Within HSE06, CaIn<sub>2</sub>SnO<sub>6</sub> [R3] (at 9 GPa) is found to have a lowest optical phonon at the zone centre (negative if imaginary) of 143.0 cm⁻¹.